First-principles data

According to r2SCAN meta-GGA, NaReSiO6 (space group P-1) has a theoretical density of 3.98 g/cm³, a signed distance to the hull of all other phases (positive above) of 36 meV/atom and an atomization energy per atom of 5.66 eV/atom.

At the r2SCAN meta-GGA level, MnBe3 (space group R-3m) shows a maximum local magnetic moment of 3.50 μB, a spontaneous magnetization of 0.00 T, an absolute value of the spin polarization at EF of 0.00 % and an energy of the lowest non-ferromagnetic order relative to the ferromagnetic state of -145 meV per magnetic atom.

According to r2SCAN meta-GGA, NaGaSe2 (space group I4/mcm) has an electronic dielectric permittivity εel (r2SCAN meta-GGA) of 5.94.

According to r2SCAN meta-GGA, V14Mn11C10 (space group I4/m) has a maximum local magnetic moment of 3.38 μB, a spontaneous magnetization of 0.59 T and an absolute value of the spin polarization at EF of 0.00 %.

At the r2SCAN meta-GGA level, MgNb2N4 (space group Cmcm) shows a theoretical density of 5.66 g/cm³, a signed distance to the hull of all other phases (positive above) of 127 meV/atom and an atomization energy per atom of 5.88 eV/atom.

At the r2SCAN meta-GGA level, Fe3GaAl2 (space group C2/m) shows an E_f of -0.21 eV/atom.

At the r2SCAN+rVV10 level, K5Ti6Te12 (space group P1) shows a cell volume per atom of 36.6 A^3/atom.

At the r2SCANh level, NaMnRuF6 (space group P42nm) shows an E_f of -2.58 eV/atom.

According to r2SCAN meta-GGA, Lu4O5 (space group C2) has a cell volume per atom of 15.5 A^3/atom.

At the r2SCAN+U level, manganese cordierite Mn2Al4Si5O18 shows an E_f of -3.08 eV/atom.

At the r2SCAN meta-GGA level, Y2Zr2O7 (space group P-1) shows a theoretical density of 5.48 g/cm³, a signed distance to the hull of all other phases (positive above) of 13 meV/atom and an atomization energy per atom of 7.41 eV/atom.

At the HSE06 hybrid DFT level, AgMg2(PO4)2 (space group P21/c) shows a theoretical Eg^dir of 2.31 eV.